First-principles data

| formula | symmetry | functional | remark | static dielectric constant |
|---|---|---|---|---|
| CaPdBr6 | R-3 | GGA-PBE | doubtful | 11.1 |